With r2SCAN, we obtain for Rb2Ni2PtS4 in Fmmm a field gradient Vzz (Rb) of -2.61 ×10²¹ V/m², a field gradient's asymmetry (Rb) of 0.46, a quadrupole coupling size (Rb) of 8.41 MHz, a highest NQR line (Rb) of 4.35 MHz, a field gradient Vzz (Ni) of -12.8 ×10²¹ V/m² and a field gradient's asymmetry (Ni) of 0.34.

With r2SCAN, we obtain for MgAg6Al in P-6m2, No. 187 a field gradient Vzz (Mg) of -0.29 ×10²¹ V/m², a field gradient's asymmetry (Mg) of 0.00, a quadrupole coupling size (Mg) of 1.38 MHz, a highest NQR line (Mg) of 0.414 MHz, a field gradient Vzz (Al) of -0.06 ×10²¹ V/m² and a field gradient's asymmetry (Al) of 0.00.

Calculations on C13H20O6S in P-1, No. 2 with r2SCAN+rVV10 yield a field gradient Vzz (S) of -2.83 ×10²¹ V/m², a field gradient's asymmetry (S) of 0.74, a quadrupole coupling size (S) of 4.76 MHz and a highest NQR line (S) of 2.59 MHz.

Calculations on NiAgSn2 in P-3m1, No. 164 with r2SCAN yield a field gradient Vzz (Ni) of -1.32 ×10²¹ V/m², a field gradient's asymmetry (Ni) of 0.00, a quadrupole coupling size (Ni) of 5.16 MHz, a highest NQR line (Ni) of 2.58 MHz, a field gradient Vzz (Ag) of -9.95 ×10²¹ V/m² and a field gradient's asymmetry (Ag) of 0.00.

Calculations on ordered Hf3In0.8Al0.2 in P4/mmm, No. 123 with r2SCAN yield a field gradient Vzz (Al) of -0.34 ×10²¹ V/m², a field gradient's asymmetry (Al) of 0.00, a quadrupole coupling size (Al) of 1.21 MHz and a highest NQR line (Al) of 0.364 MHz.

With r2SCAN, we obtain for YCuZnP2 in P3m1, No. 156 a field gradient Vzz (Zn) of -0.49 ×10²¹ V/m², a field gradient's asymmetry (Zn) of 0.00, a quadrupole coupling size (Zn) of 1.45 MHz and a highest NQR line (Zn) of 0.436 MHz.

With r2SCAN+rVV10, we obtain for KInThBr6 in P-31c a field gradient Vzz (Br) of -7.38 ×10²¹ V/m², a field gradient's asymmetry (Br) of 0.56, a quadrupole coupling size (Br) of 55.1 MHz and a highest NQR line (Br) of 29.0 MHz.

With r2SCAN, we obtain for Ca2TiPt4Ge3 in P-4m2 a field gradient Vzz (Ca) of -0.87 ×10²¹ V/m², a field gradient's asymmetry (Ca) of 0.70, a quadrupole coupling size (Ca) of 0.856 MHz, a highest NQR line (Ca) of 0.174 MHz, a field gradient Vzz (Ti) of 0.79 ×10²¹ V/m² and a field gradient's asymmetry (Ti) of 0.00.